RhPdZnGa (P4mm) was studied in r²SCAN, where its ρ_0λ along c equals 20.21 10⁻¹⁶ Ω m².

Hf4PtCu (P4/mmm) was studied in r²SCAN, where its ρ_0λ along c equals 38.98 10⁻¹⁶ Ω m².

Within PBEsol, In3P2As (P-3m1) (ε_[0001] = -0.5%, uniaxial) is found to have a ρ_0λ along c of 10.31 10⁻¹⁶ Ω m², a strain-induced change in total energy of 0.083 meV atom⁻¹ and a uniaxial stress (tension positive) of -0.374 GPa.

Within r²SCAN, CuHfSn (P63mc) is found to have a ρ_0λ along c of 12.22 10⁻¹⁶ Ω m².

Sr2ZnAgP2 (P-6m2) was studied in r²SCAN, where its ρ_0λ along c equals 80.36 10⁻¹⁶ Ω m².

Within PBEsol, Hf2Sn (P63/mmc) is found to have a ρ_0λ along c of 16.77 10⁻¹⁶ Ω m², a Voigt-Reuss-Hill Poisson ratio ν_VRH of 0.297, a v_L (polycrystal) of 3.984 km s⁻¹, a polycrystalline transverse sound velocity of 2.139 km s⁻¹ and a Debye characteristic temperature from elastic data of 258.5 K.

Within r²SCAN, NbPdAl (P63/mmc) (lattice fixed to that of NbPdGa) is found to have a ρ_0λ along c of 5.397 10⁻¹⁶ Ω m².

MgLaZnIn2 (I4mm) was studied in r²SCAN, where its ρ_0λ along c equals 37.23 10⁻¹⁶ Ω m².

Within r2SCAN+rVV10, RuPtNiAl3 (P4mm) is found to have a ρ_0λ along c of 33.05 10⁻¹⁶ Ω m².

Within r²SCAN, BaLaCd2Zn2 (P-3m1) is found to have a ρ_0λ along c of 41.22 10⁻¹⁶ Ω m².

Within r²SCAN, Ta2Ge (I4/mcm) (on the lattice of Hf2Ge) is found to have a ρ_0λ along c of 11.58 10⁻¹⁶ Ω m².

LuTiSi (P4/nmm) (lattice fixed to that of LuTiGe) was studied in r²SCAN, where its ρ_0λ along c equals 37.18 10⁻¹⁶ Ω m².

SrAg2GaGe (I4mm) was studied in r²SCAN, where its ρ_0λ along c equals 10.38 10⁻¹⁶ Ω m².

Within BEEF-vdW, RhPdZnAl (P4mm) is found to have a ρ_0λ along c of 15.82 10⁻¹⁶ Ω m².

Within PBEsol, Sc2C (P63mc) is found to have a ρ_0λ along c of 46.37 10⁻¹⁶ Ω m².

Within PBEsol, Ni3Ga2Al (P-3m1) is found to have a ρ_0λ along c of 7.471 10⁻¹⁶ Ω m².